Formula; Symmetry; Method; Volume [Å³ per atom]
KBaZrTaO₆; No. 216; r²SCAN; 14
Rb₂Ba₄Mn₅TeO₁₈; No. 166; r2SCAN+U; 13